DFT results

Q: What does r2SCAN on HSE06 geometries give for a complex of copper in an interstitial position and a substitutional aluminum impurity at the hafnium site in monoclinic HfO2 (space group P2_1/c) (charge -1, spin 1/2, about C1 symmetry, nucleus: Hf with 7 O at 2.08 to 2.28 Å and 1 Cu at 2.60 Å, 2.6 Å from the atom with the most spin) (remark: hardly checked against measurements for such a metal; this charge is never the stable one; the orbital term is left out, and may be large; the isotropic part lacks core polarization)?
A: The isotropic ¹⁷⁷Hf hyperfine coupling a is 26.4 MHz and the axial ¹⁷⁷Hf hyperfine coupling b (A∥ = a + 2b) is 7.49 MHz.